Computed values

[DFT (LDA)] InGaSe2 in P42/m, tetragonal: formation energy = -0.27 eV/atom